Relaxed structures from a DFT study of a recoiling O atom in HfO2; monoclinic baddeleyite structure, axes a < b < c, β = 99°, bonded to 4 Hf, 192-atom cell at 0 K, away from that neighbour, 43° from pointing at a bonded neighbour, 129° from the c axis, on a line that passes 0.9 Å from the O atom 3.7 Å ahead

They can include metastable forms, forms that only their symmetry keeps from distorting, and reference structures, such as a clean host or a free molecule. Many lattices were held, and may come from another functional. Learned potentials proposed many of the starting structures, and made any amorphous part.

A supercell after a recoil (64 Hf and 128 O atoms), relaxed in r2SCAN:
192
Lattice="8.4685 0 10.3744 6.806 -5.1587 -10.4056 10.183 10.3175 -0.0208" pbc="T T T"
Hf 10.557 -0.192 -9.386
Hf 15.604 4.969 -9.344
Hf 12.752 2.389 -9.024
Hf 7.751 -2.879 -8.751
O 9.367 -1.7 -8.665
O 14.435 3.53 -8.676
O 11.176 1.313 -7.998
O 6.107 -3.926 -7.895
O 11.673 -1.196 -7.779
O 16.727 3.885 -7.695
O 13.597 1.588 -7.372
O 8.445 -3.465 -6.974
Hf 10.179 -2.316 -6.754
Hf 15.125 2.761 -6.747
Hf 12.324 0.341 -6.424
Hf 17.375 5.343 -6.286
O 8.968 -0.844 -6.074
O 19.12 4.31 -6.075
O 13.964 -0.787 -6.009
O 14.012 4.283 -6.022
O 10.765 -3.794 -5.372
O 10.791 1.314 -5.354
O 15.917 1.395 -5.364
O 15.831 6.521 -5.346
O 6.184 -1.296 -5.182
O 11.288 -1.293 -5.169
O 11.265 3.828 -5.131
O 16.331 3.889 -5.105
O 13.36 1.516 -5.01
O 7.996 0.882 -4.445
O 13.052 6.035 -4.409
O 18.15 6.039 -4.438
Hf 9.728 -0.182 -4.16
Hf 9.735 4.956 -4.153
Hf 19.884 4.975 -4.204
Hf 14.463 0.009 -4.123
Hf 14.768 4.975 -4.125
Hf 11.883 -2.769 -3.785
Hf 16.991 2.419 -3.764
Hf 6.812 -2.754 -3.726
Hf 12.016 2.291 -3.651
Hf 6.835 2.399 -3.725
Hf 11.908 7.571 -3.726
O 13.728 -1.881 -3.602
O 3.454 -1.68 -3.464
O 8.524 -1.687 -3.476
O 8.548 3.46 -3.477
O 18.726 3.49 -3.479
O 13.621 3.501 -3.334
O 12.722 0.375 -3.072
O 10.306 -3.896 -2.774
O 5.245 1.298 -2.751
O 15.44 1.346 -2.755
O 10.349 6.457 -2.757
O 15.417 6.462 -2.757
O 10.301 1.281 -2.739
O 10.809 -1.277 -2.558
O 5.76 -1.196 -2.552
O 21.053 3.947 -2.585
O 10.841 3.968 -2.533
O 15.95 3.967 -2.519
O 15.913 -1.24 -2.287
O 12.563 -3.372 -1.868
O 17.775 1.785 -1.875
O 7.56 1.764 -1.84
O 17.721 6.923 -1.847
O 12.632 6.977 -1.815
Hf 14.3 -2.427 -1.711
Hf 9.271 -2.32 -1.569
Hf 9.314 2.818 -1.57
Hf 19.493 2.865 -1.618
Hf 14.378 7.998 -1.583
Hf 14.334 2.874 -1.482
O 12.481 2.091 -1.442
Hf 11.626 0.247 -1.258
Hf 16.633 0.365 -1.2
Hf 21.636 5.416 -1.171
Hf 6.406 0.265 -1.13
Hf 11.49 5.433 -1.13
Hf 16.573 5.42 -1.138
O 3.047 -0.786 -0.864
O 8.117 -0.812 -0.865
O 18.254 -0.838 -0.862
O 8.101 4.312 -0.873
O 18.289 4.329 -0.875
O 23.417 4.412 -0.923
O 13.291 4.514 -0.872
O 13.47 -0.86 -0.734
O 9.93 1.373 -0.164
O 20.081 1.365 -0.216
O 15.03 6.546 -0.152
O 20.086 6.523 -0.181
O 9.929 6.583 -0.164
O 15.117 -3.498 -0.116
O 15.008 1.272 -0.128
O 4.834 1.368 -0.148
O 10.463 -1.293 0.023
O 20.604 3.893 -0.004
O 5.347 -1.287 0.061
O 15.498 3.829 0.084
O 5.319 3.875 0.051
O 10.4 3.909 0.081
O 10.399 9.111 0.098
O 7.174 6.123 0.62
O 17.267 0.841 0.749
O 22.422 6.105 0.706
O 2.052 0.831 0.822
O 12.113 0.803 0.837
O 7.16 0.922 0.769
O 12.185 6.039 0.802
O 17.319 6.04 0.769
Hf 3.795 -0.195 1.047
Hf 8.897 -0.153 1.006
Hf 8.829 4.999 1.023
Hf 13.923 5.011 1.046
Hf 19.022 4.973 1.015
Hf 13.787 -0.095 1.13
Hf 11.03 -2.753 1.459
Hf 5.982 2.409 1.473
Hf 11.014 2.427 1.461
Hf 16.143 2.394 1.491
Hf 11.035 7.569 1.494
Hf 16.173 7.571 1.456
O 7.717 -1.687 1.715
O 12.784 3.445 1.698
O 17.865 3.451 1.717
O 12.783 8.617 1.72
O 12.75 -1.704 1.774
O 7.646 3.547 1.788
O 4.405 1.295 2.441
O 9.482 6.424 2.435
O 19.668 6.44 2.417
O 14.595 6.459 2.434
O 15.118 -1.224 2.498
O 9.458 1.307 2.456
O 14.57 1.3 2.475
O 10.007 -1.199 2.648
O 20.172 3.93 2.627
O 15.092 9.109 2.636
O 9.967 3.928 2.702
O 15.072 3.945 2.663
O 11.791 1.763 3.347
O 6.676 1.799 3.397
O 16.893 1.75 3.36
O 11.787 6.908 3.367
O 16.889 6.943 3.362
O 21.967 6.892 3.357
Hf 13.474 -2.345 3.626
Hf 13.499 2.842 3.634
Hf 18.611 2.836 3.632
Hf 13.502 7.977 3.613
Hf 18.619 7.997 3.599
Hf 8.383 2.893 3.709
Hf 5.55 0.242 4.066
Hf 15.731 0.241 4.062
Hf 10.608 0.289 4.064
Hf 10.597 5.408 4.103
Hf 15.732 5.412 4.056
Hf 20.788 5.382 4.066
O 7.287 -0.785 4.302
O 12.335 -0.804 4.32
O 12.317 4.319 4.346
O 17.449 4.345 4.3
O 14.155 1.365 5.031
O 14.154 6.516 5.014
O 19.24 6.526 5.016
O 9.045 1.393 5.058
O 14.648 3.865 5.243
O 14.644 9.018 5.219
O 9.565 -1.282 5.256
O 9.484 3.924 5.35
O 6.221 0.811 5.989
O 11.36 0.95 5.954
O 16.453 6.021 5.95
O 11.394 6.088 5.967
Hf 7.994 -0.182 6.22
Hf 13.066 -0.155 6.207
Hf 13.084 4.985 6.213
Hf 15.312 7.551 6.62
Hf 10.163 2.457 6.685
O 11.883 3.512 6.949
O 17.044 8.606 6.877
O 13.739 6.458 7.605
O 8.634 1.247 7.661
O 14.213 3.94 7.824
O 19.328 9.114 7.853
O 16.039 6.945 8.509
O 10.947 1.76 8.562
Hf 12.658 2.83 8.811
Hf 17.755 8.013 8.799
Hf 14.885 5.415 9.201
Hf 9.799 0.27 9.289
